Calculated properties

DFT-r2SCAN gives an O atom (bonded to 1 In, 1 Ga and 1 Zn; to 2 In, 1 Ga and 1 Zn without the defect; 2.95 Å from the defect) at an O vacancy (charge 0; the missing O was bonded to 2 In and 2 Zn; nearest metals In at 1.4 Å, Zn at 1.8 Å, In at 2.4 Å, Zn at 2.8 Å and In at 3.8 Å) in am-InGaZnO$_4$ (remark: such values missed their lab check; a learned potential made the glass) a NQCC C_Q for ¹⁷O of 4.80 MHz and an electric-field-gradient (EFG) asymmetry η of 0.87.
LAK on r2SCAN geometries gives an O atom (bonded to 3 In; 3.84 Å from the defect) at an O vacancy (charge +2; the missing O was bonded to 4 In; nearest metals In at 2.2 Å, In at 2.2 Å, In at 2.7 Å, In at 3.4 Å and In at 3.7 Å) in a-In–Ga–Zn–O with cation ratio In:Ga:Zn = 4:1:1 (remark: such values missed their lab check; a learned potential made the glass; includes a lasting rearrangement of the glass) a NQCC C_Q for ¹⁷O of 4.80 MHz.
LAK on r2SCAN geometries predicts that an O atom (bonded to 1 In, 1 Ga and 1 Zn; to 2 In, 1 Ga and 1 Zn without the defect; 1.43 Å from the defect) at interstitial H (charge -1; as a hydroxyl; nearest metals Ga at 2.4 Å, Ga at 2.4 Å, In at 2.6 Å, In at 2.6 Å and Ga at 3.0 Å) in amorphous In-Ga-Zn oxide (In:Ga:Zn = 1:3:2) (remark: such values missed their lab check; a learned potential made the glass; it may ionize in a larger cell; metals trap two of the electrons, and in HSE06 such forms are almost never as stable as charge +1) has a NQCC C_Q for ¹⁷O of -1.76 MHz.
DFT-r2SCAN predicts that an O atom (bonded to 1 In, 1 Ga and 1 Zn at 1.84 to 2.21 Å) in a-In–Ga–Zn–O with cation ratio In:Ga:Zn = 3:1:1 (pristine, quenched model 3) (remark: such values missed their lab check; a learned potential made the glass) has a NQCC C_Q for ¹⁷O of 4.42 MHz and an electric-field-gradient (EFG) asymmetry η of 0.81.